First-principles data

Compound & Symmetry & Theory & Result \\
\hline
Nb$_{5}$Zn & Cmmm, No. 65 & DFT-r2SCAN & optical dielectric constant (real part, 633 nm) -9.5; imaginary relative permittivity (2nk) at 633 nm 29 \\
Ca$_{3}$CrN$_{4}$ & Pbca, No. 61 & DFT-r2SCAN & shortest Cr–N bond length 1.72 angstrom; shortest Ca–N bond length 2.34 angstrom \\